Relaxed structures from a DFT study of Hf on Mg's site in Mg3CdTe4 (P-43m)

They can include metastable forms and reference structures, such as a clean host or a free molecule. Learned potentials proposed many of the starting structures, and made any amorphous part.

A periodic cell (Cd6HfMg17Te24, charge -2, net moment 2 μB), relaxed in DD-RSH-CAM:
48
Lattice="6.4584 -6.4584 6.4584 6.4584 -6.4584 -6.4584 6.4584 12.9167 0" pbc="T T T"
Cd 6.504 -6.404 -6.411
Te 8.205 -4.871 -4.803
Te 11.26 4.888 -4.839
Hf 6.598 -2.918 -3.454
Mg 9.433 -0.145 -3.401
Mg 12.832 3.218 -3.266
Mg 9.693 6.547 -3.255
Mg 12.819 -3.275 -3.167
Mg 9.781 -6.405 -3.114
Te 4.884 -4.667 -1.779
Te 11.177 1.574 -1.758
Te 14.548 -1.588 -1.718
Te 14.484 4.815 -1.709
Te 8.114 4.891 -1.664
Te 11.276 -11.254 -1.631
Te 4.82 1.67 -1.608
Te 11.45 -4.956 -1.51
Te 8.176 -1.633 -1.44
Cd 6.441 -6.385 -0.103
Mg 3.255 -3.181 -0.069
Cd 12.829 -0.019 -0.095
Mg 9.695 3.232 -0.083
Mg 9.808 -3.364 -0.017
Mg 16.137 -3.139 -0.043
Cd 6.47 0.034 0.049
Mg 16.027 3.211 -0.039
Mg 3.158 3.331 0.025
Cd 6.475 6.502 -0.014
Cd 13.912 -7.466 0.986
Te 10.967 -8.027 1.561
Te 8.043 -4.812 1.617
Te 14.559 -4.617 1.591
Te 4.776 -1.614 1.635
Te 11.287 -1.636 1.624
Te 14.454 1.602 1.589
Te 8.098 1.744 1.631
Te 4.895 4.85 1.614
Te 11.266 4.869 1.56
Te 8.114 8.168 1.6
Mg 6.438 -3.191 3.193
Mg 12.914 -3.202 3.238
Mg 9.692 0.046 3.15
Mg 12.892 3.27 3.172
Mg 9.697 6.51 3.188
Mg 9.626 -6.396 3.268
Te 8.137 -1.618 4.652
Te 11.275 1.683 4.793
Te 14.495 4.833 4.812

A periodic cell (Cd6HfMg17Te24, charge -3, net moment 1 μB), relaxed in DD-RSH-CAM:
48
Lattice="6.4584 -6.4584 6.4584 6.4584 -6.4584 -6.4584 6.4584 12.9167 0" pbc="T T T"
Te 11.308 4.834 -4.921
Te 8.169 -4.906 -4.775
Te 11.315 -1.596 -4.782
Hf 6.618 -2.854 -3.514
Mg 9.561 0.003 -3.294
Mg 12.873 -3.264 -3.183
Mg 12.918 3.289 -3.219
Mg 9.826 -6.408 -3.049
Mg 9.899 6.356 -3.008
Te 4.895 -4.372 -1.879
Te 8.216 -8.16 -1.672
Te 14.53 -1.566 -1.682
Te 11.28 1.608 -1.681
Te 7.943 4.83 -1.667
Te 11.327 -11.177 -1.618
Te 1.666 -1.609 -1.62
Te 4.705 1.699 -1.584
Te 11.437 -4.854 -1.5
Te 8.163 -1.58 -1.486
Cd 11.876 5.549 -1.075
Mg 16.148 -3.153 -0.092
Mg 9.843 3.47 -0.128
Mg 9.67 -3.418 0.048
Mg 3.323 -3.13 -0.007
Cd 12.908 0.03 0.011
Cd 6.44 0.132 0.032
Cd 6.482 6.489 0.048
Mg 16.073 3.171 0.064
Mg 3.064 3.402 0.085
Cd 13.967 -7.339 0.973
Te 7.892 -4.947 1.472
Te 8.151 1.814 1.543
Te 11.041 -7.925 1.553
Te 11.222 -1.624 1.568
Te 8.171 8.148 1.615
Te 14.583 -4.576 1.664
Te 4.856 -1.547 1.671
Te 14.607 1.509 1.744
Te 11.34 4.805 1.829
Mg 6.562 -3.238 3.115
Mg 9.677 0.083 3.111
Mg 9.518 -6.292 3.192
Mg 12.766 -3.205 3.233
Mg 12.978 3.183 3.285
Mg 9.758 6.508 3.26
Te 8.122 -1.558 4.642
Te 11.273 1.61 4.83
Cd 6.467 -6.434 6.41

A periodic cell (Cd6HfMg17Te24, charge -4, net moment 2 μB), relaxed in DD-RSH-CAM:
48
Lattice="6.4584 -6.4584 6.4584 6.4584 -6.4584 -6.4584 6.4584 12.9167 0" pbc="T T T"
Te 11.314 4.833 -4.933
Te 11.353 -1.59 -4.783
Te 8.182 -4.93 -4.738
Hf 6.618 -2.842 -3.532
Mg 9.502 -0.067 -3.337
Mg 12.879 -3.262 -3.181
Mg 12.901 3.288 -3.21
Mg 9.827 -6.417 -3.052
Mg 9.892 6.352 -3.025
Te 4.901 -4.425 -1.879
Te 8.215 -8.176 -1.663
Te 14.54 -1.557 -1.682
Te 11.253 1.576 -1.721
Te 7.932 4.833 -1.685
Te 11.347 -11.179 -1.595
Te 1.671 -1.631 -1.626
Te 11.438 -4.848 -1.502
Te 8.156 -1.573 -1.474
Te 4.673 1.722 -1.537
Cd 11.872 5.528 -1.085
Mg 9.873 3.492 -0.167
Mg 16.141 -3.15 -0.078
Mg 9.655 -3.397 0.025
Mg 3.347 -3.151 -0.027
Cd 0.078 0.041 -0.015
Cd 12.886 0.028 -0.01
Cd 6.468 0.123 0.027
Mg 16.101 3.189 0.093
Cd 6.499 6.493 0.053
Mg 2.998 3.436 0.166
Cd 13.946 -7.348 0.959
Te 11.026 -7.878 1.536
Te 7.902 -4.941 1.478
Te 8.166 1.852 1.543
Te 11.223 -1.623 1.571
Te 8.182 8.154 1.622
Te 14.566 -4.555 1.668
Te 4.852 -1.559 1.667
Te 14.588 1.503 1.723
Te 11.346 4.808 1.843
Mg 6.557 -3.235 3.107
Mg 9.672 0.095 3.092
Mg 9.536 -6.292 3.204
Mg 12.736 -3.221 3.246
Mg 12.981 3.176 3.29
Mg 9.778 6.521 3.276
Te 8.129 -1.557 4.61
Te 11.269 1.608 4.838

A periodic cell (Cd6HfMg17Te24, net moment 2 μB), relaxed in DD-RSH-CAM:
48
Lattice="6.4584 -6.4584 6.4584 6.4584 -6.4584 -6.4584 6.4584 12.9167 0" pbc="T T T"
Te 8.139 -4.856 -4.863
Te 11.286 -1.632 -4.828
Te 8.096 1.638 -4.823
Te 11.285 4.812 -4.822
Mg 9.705 -6.481 -3.216
Hf 6.464 -3.231 -3.237
Mg 9.708 0.019 -3.247
Mg 6.462 3.227 -3.23
Mg 12.916 3.222 -3.231
Mg 9.676 6.438 -3.25
Te 11.272 -4.805 -1.65
Te 8.141 -1.611 -1.61
Te 14.564 -1.642 -1.638
Te 4.83 1.632 -1.645
Te 11.283 1.638 -1.635
Te 8.104 4.813 -1.643
Te 14.546 4.818 -1.643
Te 11.246 8.064 -1.611
Cd 12.92 -6.44 -0.03
Mg 9.703 -3.245 0.032
Mg 16.149 -3.234 0.004
Cd 6.467 0.015 0.016
Cd 12.917 -0.012 -0.009
Mg 3.254 3.242 -0.026
Mg 9.688 3.225 -0.001
Mg 16.128 3.213 -0.022
Cd 12.908 6.431 0.016
Cd 6.471 6.457 -0.011
Mg 9.674 9.694 0.025
Te 11.244 -8.064 1.6
Te 8.085 -4.826 1.641
Te 4.83 -1.641 1.639
Te 11.284 -1.635 1.647
Te 14.55 1.627 1.628
Te 8.095 8.087 1.645
Te 8.104 1.647 1.651
Te 11.27 4.803 1.652
Mg 9.67 -6.443 3.241
Mg 6.458 -3.233 3.229
Mg 9.689 -0.001 3.23
Mg 6.46 3.241 3.228
Mg 12.915 3.21 3.224
Mg 9.692 6.457 3.233
Te 4.824 -4.825 4.817
Te 8.097 -1.64 4.811
Te 11.28 1.634 4.823
Te 14.562 4.797 4.806
Cd 12.921 6.43 6.431
